Crystal; Space group; System; Theory; Remark; Result
tetragonal B2NiRu2; P4/mbm; -; r2SCAN; -; "lattice parameter along the a axis 5.362 Å; lattice parameter c 3.350 Å"
S3Se5Sn2V2; -; v(S)^{×} defect (site 1 of 3) in a sheet, cell size N_atoms = 36; HSE06; -; "net magnetic moment of the simulation cell (spin only) 8 Bohr magnetons; largest local magnetic moment (spin contribution) 1.698 Bohr magnetons"
orthorhombic Ag3Ba5; Fmmm; Ba(i)^{×} defect, cell size N_atoms = 32; BEEF-vdW; -; DOS within ~0.4 eV of EF 1.032 states/eV per atom
monoclinic ordered CdS0.75Te0.25; Pm; -; DD-RSH-CAM; -; "computed largest eigenvalue gap in the neighborhood of the Fermi level 1.591 eV; computed gap between the highest occupied and lowest unoccupied levels 1.591 eV"
tetragonal Ag8As6Ba4BiSn; I-42m; -; optPBE-vdW; -; computed electronic band gap 0.00 eV
orthorhombic indium orthoniobate; Pnc2; Nb(i)^{×} defect, cell size N_atoms = 24; r2SCAN; -; "net magnetic moment of the simulation cell (spin only) 1 Bohr magnetons; largest local magnetic moment (spin contribution) 0.302 Bohr magnetons"
tetragonal NbO6Ta2(100) surface; P42/mnm; 9.9 Å thin film; HSE06; doubtful: it includes the strain energy of another functional's geometry; surface formation energy 1.11 J/m2
tetragonal Fe2Ni2PdPt(110) surface; P4/mmm; 5.6 Å thin film; HISS; -; "DOS within ~0.2 eV of EF 0.250 states/eV per atom; largest local magnetic moment (spin contribution) 3.459 Bohr magnetons"
trigonal HfN2Zn(11-20) surface; P3m1; 4.8 Å thin film; HSE12; -; electron affinity (EA) 1.91 eV
B20 PtAl; P213; -; r2SCAN; -; DOS within ~0.4 eV of EF 0.227 states/eV per atom
rhombohedral Co4NiPd2; R3m; -; MACE-MPA-0 (machine-learned potential); without LO-TO splitting; maximum zone-center phonon frequency (no LO-TO splitting) 247 1/cm
GaAl5As3Sb3; Pm; neutral As vacancy (site 2 of 3), 24-atom cell; MGGAC; -; computed gap between the highest occupied and lowest unoccupied levels 0.000 eV
orthorhombic CaLa2Zn; Immm; Ca(La)^{×} defect, cell size N_atoms = 36; PBEsol; -; "mean outward displacement of first-shell atoms from the defect site 0.046 Å; largest host-atom relaxation distance 0.155 Å"
tetragonal Sr3YZn4; P4/mmm; -; PBEsol; -; DOS within ~0.4 eV of EF 0.680 states/eV per atom
trigonal P2PbSe6Sn2; P-3; -; TM; doubtful: the cell isn't fully relaxed; heat of formation -0.24 eV/atom
tetragonal Ag4AlCa2Zn3; P-4m2; V(Ag)^{×} defect (site 2 of 3), 30 atoms per supercell, pure elements as reference; HSE06; doubtful: it includes the strain energy of another functional's geometry; E_form 0.61 eV
tetragonal Al5Fe3(110) surface; P4/mmm; 8.3 Å thin film; r2SCAN; doubtful; "DOS within ~0.2 eV of EF 0.289 states/eV per atom; spin polarization P close to the Fermi level -31.49 %; largest local magnetic moment (spin contribution) 2.548 Bohr magnetons"
triclinic Mo3Se5Te3W; P1; -; r²SCAN+D3(BJ); -; "lattice parameter along the a axis 3.387 Å; lattice parameter b 5.863 Å; lattice parameter c 13.88 Å"
GeSi2; I41/amd; (110) surface, 8.3 Å film, hydrogen-capped; HISS; -; computed direct band gap 2.395 eV
trigonal Ag2Pt4S3Se3; P3m1; -; PBEsol; -; bulk modulus K 73 GPa
AlRu4Ta2Ti; -; (110)-oriented slab, ~9 Å thick; LDA; -; computed electronic band gap 0.00 eV
tetragonal Cu4LaO4S2Sb3Se2; I4mm; -; HSE06; -; average volume per atom 16.2 A^3/atom
tetragonal Al2MgSe4; P-42m; In(Al) defect, 1 out of 8; DSH; -; "computed largest eigenvalue gap in the neighborhood of the Fermi level 3.492 eV; computed gap between the highest occupied and lowest unoccupied levels 3.492 eV"
tetragonal Br5InK4(001) surface; I4/m; 6.5 Å thin film; r²SCAN+D4; -; E_vac − E_VBM 5.27 eV